Formula & System & Method & Remark & Electronic energy of the post-reaction complex with respect to the separated reactants [kJ mol⁻¹] \\
\hline
reaction of HF with In(OH)2(H2O)–PH2 (model compound for InP) that cleaves the In–P linkage in aqueous solution & 2 additional explicit water molecules, 1 M etchant, pathway in which the metal first binds the incoming group & ωB97M-V/SMD//B3LYP-D4 & this method missed its lab check; includes the metal's uptake of water; the metal may hold too few waters & -43.9 \\
Si–Si oxidation reaction between the HO2⁻ anion and the SiF3–SiH2F molecular cluster model of silicon in water & 3 extra explicit H2O, [etchant] = 1 M, multistep oxidation pathway & ωB97M-V/SMD//B3LYP-D4 & this method missed its lab check & -727.5 \\
HF/HCl-driven aqueous cleavage of the Si-O bond in the SiO_xN_y model cluster Si(NH2)(OH)2-OSiH3 & extra explicit H2O: 3, etchant: 1 mol/L, preassociated, mechanism: associative & ωB97M-V/SMD//B3LYP-D4 & this method missed its lab check & -125.2 \\
attack by H2O2, with retention of its O–O bond, that ruptures the Al–O bond of an AlF2(H2O)-OAl(OH)2(H2O) cluster representing Al2O3 in aqueous medium & 3 additional explicit water molecules, 1 M etchant, pathway in which the metal first binds the incoming group & ωB97M-V/SMD//B3LYP-D4 & this method missed its lab check; includes the metal's uptake of water; the metal may hold too few waters; forms with a further bridge, which can be much lower, were left out & -75.8 \\
the aqueous cleavage of the Si-C bond of Si(OH)3-CH3 (a cluster model of a low-k organosilicate) by acid hydrolysis with H3O⁺ & 2 further explicit waters, etchant at 1 mol/L, dissociative path & ωB97M-V/SMD//B3LYP-D4 & this method missed its lab check; probably too high, as the hydronium must stay beside the bond & -104.0 \\
aqueous cleavage of the Si-Si bond of SiF3-SiH2CH3 (a cluster model of carbon-doped silicon) by water & extra explicit H2O: 3, medium: pure water, mechanism: associative & ωB97M-V/SMD//B3LYP-D4 & this method missed its lab check; a structure keeps a stray imaginary mode & -138.0 \\
cleavage of the Si–Si bond in the Si cluster model SiF3-SiH2OH by aqueous OH⁻ & explicit solvation by 3 further H2O, 1 mol dm⁻³ etchant, by an associative mechanism & ωB97M-V/SMD//B3LYP-D4 & this method missed its lab check & -276.3 \\
the aqueous cleavage of the Si-Si bond of Si(OH)3-Si(SiH3)3 (a cluster model of silicon) by OH⁻ & 3 further explicit waters, etchant at 1 mol/L, associative path & ωB97M-V/SMD//B3LYP-D4 & this method missed its lab check & -176.2 \\
the aqueous oxidation of the Si-As bond of SiH2(OH)-AsH2 (a cluster model of arsenic-doped silicon) by H2O2 with F⁻ & 3 further explicit waters, etchant at 1 mol/L, its parts already together, multistep oxidation & ωB97M-V/SMD//B3LYP-D4 & this method missed its lab check & -432.6 \\
reaction of HF with Si(OH)2F–OSiH3 (model compound for SiO2) that cleaves the Si–O linkage in aqueous solution & 1 further explicit water, etchant at 1 mol/L, associative path & ωB97M-V/SMD//B3LYP-D4 & this method missed its lab check & -38.9 \\
the aqueous cleavage of the Si-N bond of Si(NH2)3-NH2 (a cluster model of silicon nitride) by OH⁻ & 1 further explicit water, etchant at 1 mol/L, associative path & ωB97M-V/SMD//B3LYP-D4 & this method missed its lab check; with so few waters the separated reactants lie too high, so the etchant seems too reactive & -89.9 \\
cleavage of the Si–O bond by aqueous F⁻ in the SiF3-OSiH3 cluster model of SiO2 & explicit solvation by 2 further H2O, 1 mol dm⁻³ etchant, by an associative mechanism & ωB97M-V/SMD//B3LYP-D4 & this method missed its lab check & -102.2 \\